Relaxed structures from a DFT study of these cases:
- an O vacancy with added H near the interface of amorphous Al2O3 on ZnO(11-20)
- an O vacancy near the interface of amorphous Al2O3 on ZnO(11-20)

They can include metastable forms and reference structures, such as a clean host or a free molecule. Learned potentials proposed many of the starting structures, and made any amorphous part.

A periodic cell (Al50HO138Zn64, charge +3), relaxed in HSE06:
253
Lattice="11.2082 0 0 0 10.4233 0 0 0 24.4161" pbc="T T T"
Zn 7.547 2.719 0.228
O 9.661 1.815 0.515
O 3.908 7.184 0.506
O 7.57 4.651 0.62
Zn 3.818 5.177 0.593
O 7.538 10.077 0.576
Zn 9.532 10.278 0.58
Zn 1.841 2.654 0.735
O 1.834 4.667 0.746
O 3.768 2.118 0.797
O 9.447 7.365 0.827
Zn 1.979 7.955 0.798
Zn 7.595 7.99 0.845
O 1.988 9.855 0.778
Zn 3.732 0.109 0.927
Zn 9.296 5.332 0.981
O 6.719 2.119 2.168
Zn 10.344 2.562 2.228
Zn 6.646 5.209 2.21
Zn 1.034 0.021 2.335
Zn 6.71 0.164 2.298
O 4.731 4.67 2.255
Zn 4.817 7.824 2.265
O 4.864 9.819 2.322
O 10.376 9.826 2.311
O 1.036 2.013 2.353
Zn 4.865 2.7 2.366
O 10.398 4.565 2.374
O 1.107 7.212 2.434
O 6.672 7.212 2.358
Zn 10.467 7.872 2.438
Zn 1.034 5.255 2.489
Zn 7.612 2.648 3.838
Zn 9.475 0.011 3.942
O 3.909 1.986 3.934
O 9.477 1.992 3.904
O 7.583 4.622 3.904
Zn 3.891 5.239 3.947
O 3.911 7.22 3.922
O 7.609 9.81 3.881
Zn 2.026 2.589 3.961
O 2.035 4.572 4.007
Zn 9.459 5.196 4.009
O 9.489 7.181 4.006
Zn 7.614 7.819 3.971
Zn 2.045 7.854 4.028
O 2.026 9.828 3.967
Zn 3.904 10.419 3.956
O 6.716 1.977 5.503
Zn 10.439 2.582 5.514
Zn 6.71 10.415 5.52
O 1.103 1.968 5.602
Zn 4.843 2.599 5.553
O 4.828 4.583 5.569
O 10.442 4.563 5.601
Zn 1.107 5.188 5.627
Zn 6.703 5.199 5.552
O 1.112 7.171 5.642
O 6.712 7.18 5.615
Zn 4.843 7.8 5.566
Zn 10.445 7.793 5.607
O 4.844 9.78 5.564
O 10.435 9.776 5.553
Zn 1.094 10.41 5.584
Zn 7.665 2.571 7.108
O 7.657 9.76 7.14
O 9.536 1.939 7.172
O 3.926 1.953 7.191
Zn 2.055 2.568 7.208
O 2.06 4.548 7.242
O 7.655 4.553 7.185
Zn 3.929 5.179 7.209
Zn 9.528 5.167 7.225
O 3.936 7.162 7.228
Zn 2.063 7.784 7.239
Zn 7.664 7.782 7.213
O 2.041 9.765 7.206
Zn 3.91 10.392 7.168
Zn 9.524 10.378 7.177
O 9.533 7.147 7.259
Zn 10.497 2.563 8.741
Zn 6.72 10.371 8.734
O 6.754 1.931 8.769
Zn 4.887 2.571 8.775
Zn 6.748 5.17 8.799
Zn 10.495 7.736 8.841
Zn 4.899 7.774 8.821
O 10.466 9.716 8.812
O 4.856 9.751 8.792
Zn 1.115 10.38 8.811
O 1.154 1.944 8.898
O 10.483 4.539 8.868
O 4.88 4.552 8.857
Zn 1.159 5.146 8.863
O 1.163 7.132 8.917
O 6.771 7.146 8.902
Zn 7.707 2.582 10.314
O 7.672 9.695 10.343
O 4.014 1.943 10.439
O 9.558 1.891 10.389
O 7.677 4.551 10.449
Zn 2.186 7.771 10.443
O 2.047 9.734 10.425
Zn 9.522 10.332 10.393
Zn 3.913 10.377 10.378
Zn 2.155 2.544 10.474
O 2.132 4.533 10.492
Zn 9.573 5.077 10.511
Zn 4.011 5.155 10.493
O 4.048 7.136 10.519
Zn 7.724 7.732 10.487
O 9.588 7.079 10.562
Zn 10.668 2.335 11.87
Zn 6.727 10.338 11.919
O 6.808 1.938 12.025
Zn 10.604 7.815 11.999
O 4.893 9.731 11.982
Zn 4.864 2.533 12.107
O 10.599 4.333 12.087
Zn 1.22 5.114 12.117
O 10.464 9.779 12.09
Zn 1.23 10.289 12.136
O 1.305 1.844 12.238
O 4.946 4.551 12.243
Zn 6.905 5.066 12.178
O 1.236 7.147 12.225
Zn 4.946 7.726 12.175
O 6.919 7.059 12.412
O 7.86 9.489 13.243
O 8.263 4.119 13.312
O 2.614 9.412 13.259
O 3.707 1.63 13.414
Al 7.775 2.432 13.418
O 9.339 1.552 13.476
O 2.379 4.235 13.491
O 3.735 6.791 13.49
Al 2.256 7.753 13.583
Al 4.106 10.33 13.555
Al 3.976 5.036 13.729
Al 9.52 9.979 13.705
Al 2.167 2.45 13.807
Al 10.059 4.279 13.825
Al 7.822 7.806 13.763
O 9.683 7.821 13.904
O 0.259 2.995 14.368
O 0.088 5.494 14.387
O 11.082 0.032 14.547
O 5.423 9.956 14.571
O 6.824 1.948 14.803
Al 10.464 1.651 14.89
O 4.867 4.229 15.006
Al 10.891 7.058 14.999
O 1.153 8.034 15.007
Al 6.825 0.172 15.322
Al 1.289 4.405 15.338
O 7.509 7.196 15.39
O 9.404 3.851 15.519
O 8.627 10.238 15.461
H 8.494 4.199 15.62
O 2.364 0.285 15.703
O 2.388 2.914 15.676
Al 0.982 9.717 15.72
O 2.728 5.499 15.8
Al 6.057 3.108 15.934
O 6.959 4.725 16.315
O 4.944 7.659 16.305
Al 3.645 4.036 16.467
Al 6.154 6.341 16.491
O 10.194 1.642 16.59
O 10.243 6.713 16.58
Al 3.153 1.358 16.841
O 4.594 2.507 16.827
Al 8.621 7.312 16.791
O 0.421 4.357 16.958
Al 3.466 6.721 17.005
O 6.394 10.368 17.028
Al 9.422 10.401 17.084
Al 10.193 3.306 17.163
O 11.095 9.6 17.173
O 7.208 2.566 17.34
O 4.716 5.405 17.448
Al 5.047 9.084 17.583
O 1.762 6.852 17.755
O 8.722 8.771 17.752
O 3.925 10.409 17.831
Al 7.471 4.217 17.936
O 7.293 6.73 17.905
Al 0.23 5.954 17.997
O 9.212 4.435 18.195
Al 7.002 1.1 18.258
O 2.946 3.987 18.347
O 2.127 1.525 18.398
O 3.955 7.825 18.447
O 8.697 0.709 18.581
Al 11.14 8.982 18.855
O 10.836 2.533 19.031
Al 1.434 3.08 18.958
Al 4.529 4.496 19.006
Al 7.546 8.201 18.963
O 10.644 7.265 19.119
Al 2.846 0.115 19.204
O 6.267 4.105 19.233
Al 2.431 7.668 19.185
O 6.118 9.183 19.162
O 1.657 9.225 19.288
O 0.545 4.795 19.455
Al 10.008 4.033 19.799
O 6.33 1.453 19.948
Al 9.732 1.298 19.978
O 10.433 9.993 20.116
O 8.693 2.808 20.229
O 2.132 6.697 20.525
O 8.117 7.742 20.519
Al 5.704 10.28 20.51
Al 7.013 3.102 20.58
O 1.805 3.071 20.742
O 4.037 4.782 20.667
Al 9.761 7 20.697
O 3.914 10.313 20.652
Al 2.14 4.895 20.756
O 9.518 5.264 20.955
O 11.013 7.732 21.749
O 10.226 1.275 21.823
O 6.809 4.402 21.768
O 6.641 9.65 21.851
Al 10.891 9.983 21.903
O 1.396 0.194 21.954
Al 5.199 5.097 22.024
Al 1.66 1.998 22.128
O 5.414 6.854 22.116
Al 7.061 7.791 22.149
Al 1.554 7.18 22.18
Al 3.128 10.143 22.345
O 1.726 5.336 22.401
O 2.909 8.31 22.537
Al 8.658 4.979 22.58
O 3.303 1.606 22.656
O 8.496 6.84 22.76
O 8.754 3.281 22.977
Al 10.13 2.311 23.293
O 0.688 2.758 23.421
O 4.545 4.193 23.415
Al 4.55 7.942 23.412
O 10.134 9.332 23.388
O 6.115 1.599 23.585
Al 4.543 2.418 23.631
O 10.257 5.322 23.629
Al 10.182 7.482 23.563
O 4.507 9.834 23.557
Al 6.342 10.184 23.608
Al 0.786 5.191 23.837
O 6.356 8.244 23.809
O 0.807 7.073 23.92

A periodic cell (Al50O139Zn64), relaxed in r2SCAN:
253
Lattice="11.2082 0 0 0 10.4233 0 0 0 24.4161" pbc="T T T"
Zn 7.537 2.761 0.224
O 7.606 4.798 0.423
O 3.91 7.225 0.525
O 9.704 1.808 0.562
Zn 3.789 5.231 0.638
O 7.562 10.153 0.563
Zn 9.56 10.285 0.609
O 1.845 4.678 0.748
O 1.975 9.882 0.738
O 3.777 2.132 0.843
Zn 1.867 2.685 0.787
Zn 1.969 7.972 0.784
Zn 7.637 8.06 0.841
O 9.475 7.398 0.864
Zn 3.715 0.131 0.976
Zn 9.327 5.383 1.044
O 6.767 2.191 2.091
Zn 6.681 5.261 2.102
O 4.782 4.703 2.234
Zn 1.05 0.025 2.338
Zn 6.744 0.222 2.296
Zn 10.366 2.566 2.252
O 6.696 7.245 2.321
Zn 4.842 7.859 2.264
O 10.396 9.838 2.329
O 4.906 9.852 2.309
O 1.052 2.01 2.368
Zn 4.904 2.74 2.381
O 10.419 4.563 2.38
O 1.129 7.231 2.426
Zn 1.044 5.28 2.487
Zn 10.497 7.893 2.477
Zn 7.63 2.67 3.821
O 7.592 4.644 3.793
O 3.942 1.991 3.909
O 9.478 1.994 3.896
Zn 3.921 5.255 3.929
O 3.932 7.231 3.89
O 2.059 9.83 3.939
O 7.622 9.826 3.852
Zn 3.934 0.007 3.957
Zn 9.488 0.02 3.965
Zn 2.062 2.595 3.962
O 2.069 4.574 3.971
Zn 9.464 5.202 4.016
O 9.492 7.18 3.997
Zn 7.626 7.837 3.955
Zn 2.072 7.86 4.031
O 6.739 1.968 5.453
Zn 4.871 2.591 5.546
Zn 10.455 2.566 5.51
O 4.853 4.569 5.518
Zn 6.721 5.195 5.478
O 4.874 9.768 5.536
O 10.455 9.759 5.54
Zn 6.737 10.408 5.524
O 1.116 1.947 5.556
O 10.463 4.544 5.563
Zn 1.123 5.176 5.6
O 1.119 7.154 5.604
O 6.723 7.17 5.571
Zn 4.857 7.793 5.553
Zn 10.456 7.781 5.609
Zn 1.113 10.393 5.571
O 9.539 1.901 7.131
Zn 7.674 2.539 7.095
O 7.664 4.52 7.086
O 7.672 9.732 7.13
Zn 3.93 10.362 7.149
O 3.944 1.92 7.15
Zn 2.075 2.541 7.161
O 2.072 4.517 7.195
Zn 9.533 5.135 7.191
Zn 3.937 5.153 7.158
O 3.935 7.131 7.178
O 9.528 7.112 7.221
Zn 2.063 7.751 7.222
Zn 7.662 7.755 7.194
O 2.064 9.727 7.168
Zn 9.54 10.347 7.181
O 6.772 1.879 8.744
Zn 4.917 2.53 8.737
Zn 10.502 2.505 8.711
Zn 6.745 5.135 8.699
O 4.886 9.701 8.746
O 1.163 1.883 8.803
O 4.878 4.507 8.785
O 10.487 4.481 8.807
Zn 1.147 5.11 8.813
Zn 4.891 7.728 8.785
Zn 10.475 7.699 8.819
O 10.476 9.677 8.808
Zn 1.131 10.325 8.782
Zn 6.752 10.324 8.758
O 1.142 7.09 8.873
O 6.765 7.111 8.867
Zn 2.18 2.506 10.338
Zn 7.709 2.472 10.337
O 7.674 4.452 10.302
Zn 3.944 10.336 10.32
O 9.583 1.837 10.352
O 4.044 1.898 10.403
Zn 9.54 5.044 10.41
Zn 3.959 5.095 10.395
Zn 2.158 7.701 10.409
O 2.084 9.668 10.389
O 7.678 9.697 10.403
Zn 9.556 10.277 10.414
O 2.083 4.485 10.452
O 9.54 7.032 10.5
O 4.017 7.074 10.46
Zn 7.688 7.73 10.467
Zn 10.633 2.408 11.849
Zn 6.777 5.069 11.91
O 4.92 9.68 11.922
O 1.281 1.792 12.03
Zn 10.572 7.673 11.965
O 6.884 1.893 12.121
Zn 4.954 2.457 12.056
O 10.525 4.397 12.086
O 4.907 4.482 12.11
Zn 1.214 5.043 12.127
Zn 4.919 7.679 12.092
O 10.538 9.63 12.116
Zn 1.244 10.217 12.069
Zn 6.802 10.25 12.087
O 1.226 7.074 12.233
O 6.813 7.01 12.345
O 8.019 4.338 13.185
O 8.139 9.165 13.178
O 9.375 1.485 13.291
O 2.627 9.383 13.297
O 3.713 1.567 13.362
O 2.478 4.14 13.39
Al 2.157 2.388 13.508
Al 7.878 2.58 13.503
O 3.731 6.752 13.462
Al 4.155 10.279 13.477
Al 4.018 4.99 13.6
Al 2.24 7.709 13.577
Al 9.539 10.125 13.618
Al 9.726 4.804 13.665
Al 7.851 7.524 13.705
O 9.567 6.78 13.753
O 5.586 10.007 14.399
O 0.708 2.659 14.481
O 0.172 5.228 14.497
O 11.027 0.02 14.584
O 9.438 3.252 14.71
O 6.844 2.038 14.843
Al 10.505 1.744 14.864
O 4.894 4.244 14.932
Al 10.943 6.806 15.031
O 1.046 7.996 14.957
Al 6.82 0.28 15.357
O 7.478 7.242 15.42
O 8.576 10.315 15.424
Al 1.293 4.176 15.484
Al 0.946 9.715 15.738
O 2.676 5.51 15.831
O 2.365 0.228 15.885
O 9.289 4.127 15.867
O 2.522 2.975 16.04
Al 6.142 3.202 15.986
O 4.875 7.744 16.326
Al 3.786 4.155 16.371
O 6.793 4.837 16.423
Al 6.105 6.46 16.529
O 10.173 1.67 16.595
O 10.229 6.703 16.619
Al 8.603 7.328 16.808
Al 3.112 1.48 16.923
O 6.323 0.051 17.035
O 4.707 2.698 17.015
Al 3.359 6.764 17.025
Al 9.395 0.039 17.057
O 0.432 4.246 17.139
O 11.048 9.618 17.197
Al 10.107 3.283 17.312
O 7.316 2.654 17.384
O 4.587 5.473 17.522
Al 4.972 9.175 17.628
O 8.68 8.822 17.727
O 1.659 6.894 17.789
O 7.256 6.801 17.948
O 3.941 0.139 17.956
Al 7.473 4.337 17.957
Al 0.142 5.945 18.085
Al 6.968 1.2 18.274
O 9.189 4.544 18.324
O 3.858 7.931 18.437
O 2.089 1.636 18.485
O 8.649 0.723 18.607
O 2.783 4.244 18.846
Al 11.073 9.015 18.878
Al 1.305 3.173 18.996
Al 7.532 8.277 18.98
O 10.729 2.551 19.08
Al 4.515 4.539 19.09
O 10.558 7.308 19.165
Al 2.355 7.724 19.204
O 6.078 9.231 19.178
Al 2.782 0.205 19.27
O 6.278 4.191 19.276
O 1.595 9.29 19.334
O 0.383 4.853 19.567
Al 9.932 4.083 19.924
Al 9.672 1.316 20.026
O 6.275 1.524 19.965
O 10.374 10.014 20.161
O 8.642 2.814 20.321
O 2.174 6.706 20.527
O 8.085 7.806 20.549
Al 5.657 10.344 20.521
Al 6.97 3.171 20.622
Al 2.236 4.861 20.676
O 3.869 10.361 20.711
O 1.663 3.065 20.804
O 4.141 4.775 20.809
Al 9.707 7.009 20.767
O 9.405 5.293 21.079
O 11.017 7.737 21.769
O 10.218 1.288 21.881
O 6.82 4.439 21.865
O 6.617 9.715 21.86
Al 10.878 9.987 21.936
O 1.368 0.217 22.013
Al 5.23 5.145 22.139
Al 1.606 2.033 22.18
O 5.428 6.906 22.166
Al 1.573 7.147 22.181
Al 7.063 7.86 22.179
O 1.754 5.311 22.364
Al 3.094 10.175 22.401
O 2.9 8.329 22.56
O 3.255 1.66 22.715
Al 8.551 5.003 22.755
O 8.493 6.925 22.814
O 8.734 3.268 23.043
Al 10.12 2.322 23.344
Al 4.544 7.991 23.437
O 10.15 9.332 23.428
O 0.659 2.864 23.473
O 4.567 4.235 23.516
O 6.092 1.648 23.572
Al 10.212 7.473 23.592
O 4.489 9.881 23.584
Al 6.329 10.244 23.621
Al 4.52 2.459 23.669
O 10.246 5.347 23.667
Al 0.789 5.099 23.787
O 6.351 8.321 23.842
O 0.833 7.037 23.92
